Computed values

amorphous HfO2 with 6.7 F per nm², Mo(CO)6 adsorbed, 1.19 nm² cell by transition-state theory on ωB97M-V//r2SCAN+rVV10 (remark: not checked against measurements; includes a rearrangement of the surface; one patch of a glass that a learned potential made; the slab has a lower form) => Arrhenius activation energy E_a,des for desorption of the intact molecule, T = 250 °C 0.84 eV, log10(k_des/s⁻¹) for molecular desorption at 150 °C 7.5, log10(k_des/s⁻¹) for molecular desorption at 250 °C 9.5, log10(k_des/s⁻¹) for molecular desorption at 350 °C 10.8, log10(k_des/s⁻¹) for molecular desorption at 450 °C 11.7
bare Mo(110), bis(ethylbenzene)molybdenum adsorbed on a full inhibitor layer of butylphosphonic acid (bound by BuPO3H2 → PC4H10O3* + ½ H2; 5.9 per nm²), less one molecule per cell,, 1.54 nm² cell by optB88-vdW//r2SCAN+rVV10 (remark: not checked against measurements; the reference layer relaxed to a lower form) => molecular ΔE_ads (negative for binding) -0.84 eV
hydroxylated m-ZrO₂(-111) with 4.5 × 10¹⁴ bridging OH/cm², reaction O-H* + Ru(EtCp)(dmpd) → O-Ru(EtCp)* + Hdmpd (Ru(EtCp)(dmpd) = (2,4-dimethylpentadienyl)(ethylcyclopentadienyl)ruthenium), supercell area 1.33 nm², p_gas = 10 Pa by transition-state theory on rev-vdW-DF2//r2SCAN+rVV10 (remark: this method missed its lab check on sticking probabilities) => activation energy of the reaction from the adsorbed state, from the local Arrhenius slope at 250 °C 1.37 eV, base-10 logarithm of the unimolecular rate constant from the adsorbed state in s⁻¹ at 250 °C 1.0, log10 of the rate constant of the reverse reaction in s⁻¹ at 250 °C 5.9, log10 of the reaction probability at 250 °C -10.1
bare TiN(100) surface, reaction [C2H6N]* + RuCpEt(CO)2 → [C2H6N]Ru(C5H5)Et(CO)* + CO (RuCpEt(CO)2 = dicarbonyl(cyclopentadienyl)(ethyl)ruthenium) at a full inhibitor layer of bis(dimethylamino)dimethylsilane (bound by SiMe2(NMe2)2 → SiC4H12N* + C2H6N*; 1.1 per nm²), less one molecule per cell,, cell footprint 1.78 nm² by r2SCAN+rVV10 (remark: an unconfirmed saddle) => transition-state Ru–N distance (reacting atoms) 2.60 Å, transition-state Ru–C distance (reacting atoms) 2.69 Å
clean rhodium (111) surface, reaction MoO2Cl2 → MoO2Cl* + Cl*, supercell area 0.99 nm², p_gas = 10 Pa by transition-state theory on rev-vdW-DF2//r2SCAN+rVV10 (remark: this method missed its lab check on sticking probabilities; an upper limit; its electronic state is in doubt; no saddle was found; r2SCAN+rVV10's magnetism here may be an artefact) => log10 of the reaction probability at 250 °C 0.0
methylated a-SiO₂ representing SiOCH, with surface densities of 2.8 nm⁻² for Si-CH₃ and 1.4 nm⁻² for OH, reaction O-[C3H9Si]* + SiH(NMe2)3 → O-SiH(NMe2)2* + [C3H9Si]NMe2 (SiH(NMe2)3 = tris(dimethylamino)silane) at a full inhibitor layer of (dimethylamino)trimethylsilane (bound by SiMe3(NMe2) + H* → SiC3H9* + C2H7N; 0.7 per nm²), supercell area 1.45 nm², p_gas = 10 Pa by transition-state theory on optB88-vdW//r2SCAN+rVV10 (remark: not checked against measurements; from a constrained structure, not a true saddle; one patch of a glass that a learned potential made; the slab may have a lower form; with estimated vibrations) => activation energy of the reaction from the adsorbed state, from the local Arrhenius slope at 250 °C 2.04 eV, base-10 logarithm of the unimolecular rate constant from the adsorbed state in s⁻¹ at 250 °C -8.5, log10 of the rate constant of the reverse reaction in s⁻¹ at 250 °C -2.5, log10 of the reaction probability at 250 °C -18.0
bare Cu(111) against β-Si₃N₄(0001) with OH and NH densities of 6.0 and 6.0 nm⁻², initial uptake of (cyclopentadienyl)trimethoxohafnium with no inhibitor, precursor pressure of 10 Pa by transition-state theory on rev-vdW-DF2//r2SCAN+rVV10 (no better than guessing on published processes) (remark: this method missed its lab check on sticking probabilities; first steps on ideal surfaces, not a film's selectivity; the slab has a lower form; this approach missed its lab check on selectivity) => log₁₀ of the uptake-rate ratio of Cu(111) to hydroxylated Si₃N₄ at 150 °C -7.1, log₁₀ of the uptake-rate ratio of Cu(111) to hydroxylated Si₃N₄ at 250 °C -5.7
wurtzite-type CoO(0001) surface with a bridging OH coverage of 5.7 nm⁻² (model of the native oxide of Co), reaction C6H11O* + H2 → C6H12O + H* at a full inhibitor layer of 3-hexyne (bound by hexyne + H* → C6H11*; 2.8 per nm²), supercell area 1.40 nm², p_gas = 10 Pa by transition-state theory on optB88-vdW//r2SCAN+rVV10 (remark: r2SCAN+rVV10 missed its lab check on layers' densities and losses; this method nearly closes the oxide's gap) => activation energy of the reaction from the adsorbed state, from the local Arrhenius slope at 250 °C 1.00 eV, base-10 logarithm of the unimolecular rate constant from the adsorbed state in s⁻¹ at 250 °C -1.2, log10 of the rate constant of the reverse reaction in s⁻¹ at 250 °C 13.0, k_B T² d ln k_des/dT for the gaseous product at 250 °C 0.88 eV, log10 of the desorption rate constant of the gaseous product in s⁻¹ at 250 °C 11.0, log10 of the reaction probability at 250 °C -14.3
clean ruthenium (0001) surface, reaction Hf(MeCp)2Me2 → C14H19Hf* + H* (by C-H scission; Hf(MeCp)2Me2 = dimethylbis(methylcyclopentadienyl)hafnium), cell footprint 1.57 nm² by optB88-vdW//r2SCAN+rVV10 (remark: r2SCAN+rVV10 missed its lab check on barriers; a higher saddle may lie on the way; a lower path may exist; the adsorbed molecule has a nearly broken bond) => activation energy from the adsorbed state 0.43 eV
clean copper (111) surface, reaction Ru(EtCp)2 → C14H17Ru* + H* (by C-H scission; Ru(EtCp)2 = bis(ethylcyclopentadienyl)ruthenium) at a full inhibitor layer of 1,2,4-triazole (bound by triazole → C2H2N3* + ½ H2; 5.4 per nm²), supercell area 1.48 nm², p_gas = 10 Pa by transition-state theory on optB88-vdW//r2SCAN+rVV10 (remark: not checked against measurements; a lower path may exist; assumes that the H is carried off; the inhibitors move aside, over an unknown barrier; with estimated vibrations) => log10(r_net / s⁻¹) per site at 150 °C, competing reactions neglected -13.7, log10(r_net / s⁻¹) per site at 250 °C, competing reactions neglected -11.2, log10(r_net / s⁻¹) per site at 350 °C, competing reactions neglected -9.5
pristine C54-TiSi₂(001), (benzene)(1,3-cyclohexadiene)ruthenium adsorbed, cell footprint 1.57 nm² by transition-state theory on optB88-vdW//r2SCAN+rVV10 (remark: not checked against measurements; the adsorbed molecule has a nearly broken bond; the slab has a lower form) => Arrhenius activation energy E_a,des for desorption of the intact molecule, T = 250 °C 3.07 eV, log10(k_des/s⁻¹) for molecular desorption at 150 °C -17.5, log10(k_des/s⁻¹) for molecular desorption at 250 °C -10.5, log10(k_des/s⁻¹) for molecular desorption at 350 °C -5.8, log10(k_des/s⁻¹) for molecular desorption at 450 °C -2.4
H-covered Si₀.₅Ge₀.₅(100)-(2×1) in which both atoms of every dimer carry one H each, reaction Ge-H* + MoF6 → Ge-MoF5* + HF, supercell area 1.22 nm², p_gas = 10 Pa by transition-state theory on rev-vdW-DF2//r2SCAN+rVV10 (remark: this method missed its lab check on sticking probabilities; a higher saddle may lie on the way; an electron probably moves on adsorption; one random arrangement of the alloy; the path was followed in a higher electronic state; with estimated vibrations) => base-10 logarithm of the unimolecular rate constant from the adsorbed state in s⁻¹ at 250 °C -2.7